[r2SCAN] AlCo4Ti5 (P4/mmm, #123) (remark: metallic, and in good metals electrons carry most of the heat): bulk modulus divided by modulus of rigidity = 1.84, compressional wave velocity = 6.57 km/s, transverse acoustic velocity = 3.69 km/s, average speed of sound = 4.10 km/s, TD = 508 K, lower limit of lattice thermal conductivity = 1.3 W/m·K
[r2SCAN+rVV10] Bi2Sc2BaS (P4/mmm, #123): absorptive part ε2 of the interband dielectric function averaged from 800 to 2500 nm = 14